amorphous Si3N4 surface with 4.3 NH2 nm⁻² and 4.3 NH nm⁻², reaction Mo(CO)6 → Mo(CO)5* + CO at a full inhibitor layer of HCOOH (bound by HCOOH + NH2* → CHO2* + NH3; 4.3 per nm²), less one molecule per cell,, 1.16 nm² supercell
functional: r²SCAN+rVV10
remark: one patch of a glass that a learned potential made; the slab has a lower form
reacting Mo-N distance at the transition state: 2.95 Å
reacting Mo-C distance at the transition state: 2.83 Å